Computed values

monoclinic PbSnCa4O8 (space group No. 10) was studied in LDA (VWN) (remark: doubtful: it includes the strain energy of another functional's geometry), where its mixing energy relative to Ca2PbO4 and Ca2SnO4 in the Pbam structure equals 3.413 meV atom⁻¹.